First-principles data

Task: estimate the r2SCAN result for SiO2 (Ibam) (-1.2% uniaxial strain along [100]).
Answer: longest distance from O to its first shell of neighbours 1.623 Å and mean transverse strain -0.053 %

Task: estimate the r2SCAN result for Al3GaO6 (Pc) (+2% uniaxial strain along [010]).
Answer: longest distance from O to its first shell of neighbours 2.119 Å and mean transverse strain -0.431 %

Task: estimate the r2SCAN result for V₃GaO₈ (Cm, #8) (uniaxial strain ∥ [010]: -1.2%).
Answer: longest distance from O to its first shell of neighbours 2.232 Å and mean transverse strain 0.405 %

Q: What does r2SCAN give for RbO₂Cl (Cmcm, #63) (+1% (001) biaxial strain)?
A: The longest distance from O to its first shell of neighbours is 1.574 Å and the strain normal to the (001) plane is -0.750 %.

Q: What does r2SCAN give for GeSe2O6 (P21/c) (-1% biaxial strain in the (100) plane)?
A: The longest distance from O to its first shell of neighbours is 1.903 Å and the strain normal to the (100) plane is 0.388 %.

Task: estimate the r2SCAN result for In2O3 (Pbcn).
Answer: longest distance from O to its first shell of neighbours 2.298 Å

Task: estimate the r²SCAN+D3(BJ) result for PtSeSO₈ (Cm, #8).
Answer: longest distance from O to its first shell of neighbours 1.717 Å

Q: What does PBEsol give for Ba₂Er₂O₅ (C2/m, #12) (+2.25% (010) biaxial strain)?
A: The longest distance from O to its first shell of neighbours is 3.098 Å and the strain normal to the (010) plane is -2.455 %.

Task: estimate the r2SCAN result for orthorhombic LaInO₃ (Pnma, #62) (uniaxial strain ∥ [100]: -0.75%).
Answer: longest distance from O to its first shell of neighbours 2.499 Å and mean transverse strain 0.268 %

Task: estimate the r2SCAN result for Ba₃SiO (Imma, #74) (at 6 GPa).
Answer: longest distance from O to its first shell of neighbours 2.641 Å and change in volume -10.83 %